In2BiSb3Te9 (P1, No. 1), neutral point defect V(Te) (site 7 of 9), periodic cell with 30 atoms
functional: HSE06+D3(BJ)
electronic density of states near the Fermi level (within about 0.4 eV): 0.240 states/eV per atom

Ga4Pd6Y (P-6m2, No. 187), point defect Hg(Ga) (9-fold site), 1 of 12 replaced
functional: PBEsol
electronic density of states near the Fermi level (within about 0.4 eV): 0.403 states/eV per atom

Cu4PtNb (F-43m, No. 216), neutral point defect V(Cu), periodic cell with 24 atoms
functional: rMS-RPBEl
remark: doubtful: the average over energy may be far from the value at the Fermi level itself, and can even change the other way
electronic density of states near the Fermi level (within about 0.4 eV): 0.446 states/eV per atom

Al6IrLa (P4/mmm, No. 123)
functional: OFR2
electronic density of states near the Fermi level (within about 0.4 eV): 0.328 states/eV per atom

half-Heusler MgNiSb (F-43m)
functional: PBEsol
electronic density of states near the Fermi level (within about 0.4 eV): 0.473 states/eV per atom

AuMoTi2 (P4/mmm, No. 123), neutral point defect V(Au), periodic cell with 32 atoms
functional: HSE06
electronic density of states near the Fermi level (within about 0.4 eV): 0.624 states/eV per atom

Al2GaCo3 (P4/mmm, No. 123), point defect Hg(Ga), 1 of 4 replaced
functional: PBEsol
electronic density of states near the Fermi level (within about 0.4 eV): 0.535 states/eV per atom

SnZr2Mg (I4/mmm, No. 139), neutral point defect Mg(Zr), periodic cell with 36 atoms
functional: r2SCAN+SOC
electronic density of states near the Fermi level (within about 0.4 eV): 0.628 states/eV per atom

Sn3CuRh4La2 (P-4m2, No. 115), neutral point defect Sn(i), periodic cell with 30 atoms
functional: HSE06
electronic density of states near the Fermi level (within about 0.4 eV): 0.419 states/eV per atom

HfZrS3Te (P-3m1), neutral S-on-Hf antisite, 36-atom cell
functional: HSE06+D3(BJ)
electronic density of states near the Fermi level (within about 0.4 eV): 0.202 states/eV per atom

ZnCu6 (R-3, No. 148)
functional: BEEF-vdW
electronic density of states near the Fermi level (within about 0.4 eV): 0.292 states/eV per atom

Pt3Co (P-6m2, No. 187), point defect Mn(Co), 1 of 9 replaced
functional: PBEsol
electronic density of states near the Fermi level (within about 0.4 eV): 1.123 states/eV per atom
near-EF spin polarization: -31.34 %
largest atomic spin magnetic moment: 3.522 μB